Calculated properties

At the DFT (r2SCAN) level, the 30° Shockley partial dislocation in As1 B1 (F4̄3m, #216) (Burgers vector 1/6⟨112⟩, line along ⟨110⟩, glide plane (111), core structure: shuffle set, without the glide set's core column, dipole array with cores 16 Å apart) (remark: not checked against measurements) shows a shortest B-As bond (at the As core) of 2.02 Å and a longest B-As bond (at the As core) of 2.14 Å.